triclinic ordered Hf2Ta0.5Nb0.5Se3Te3 (space group P1) by HISS (remark: doubtful: it includes the strain energy of another functional's geometry) => energy of mixing from Hf2TaSe3Te3 and Hf2NbSe3Te3 in the Cm structure -1.237 meV/atom